Calculated properties

Within DFT (LDA), PdAuIn2 (space group Fm-3m) is found to have a density of electronic states g(E) within roughly 0.2 eV on either side of the Fermi level of 0.244 states/eV per atom and an average Fermi velocity of 11.19 10⁵ m/s.
Within r²SCAN+D3(BJ), 1T-TiS2 (space group P-3m1) (+2.25% shear strain between [11-20] and [1-100]) is found to have a density of electronic states g(E) within roughly 0.2 eV on either side of the Fermi level of 0.069 states/eV per atom, a strain energy per atom of 1.897 meV atom⁻¹ and a τ_shear of 1.397 GPa.
Within HISS, Bi2AsN (space group P4/mmm) is found to have a density of electronic states g(E) within roughly 0.2 eV on either side of the Fermi level of 0.140 states/eV per atom, a Hill-averaged shear modulus GH of 54.66 GPa, an E_VRH of 137.8 GPa, an elastic tensor component C11 of 167.6 GPa, an elastic tensor component C12 of 85.77 GPa and an elastic tensor component C13 of 33.24 GPa.
Within DFT (r2SCAN), Mn4Pd3Ni (space group P4/mmm) is found to have a density of electronic states g(E) within roughly 0.2 eV on either side of the Fermi level of 0.280 states/eV per atom, a spin polarization near the Fermi level of -11.34 % and a highest spin moment of any atom of 4.226 μB.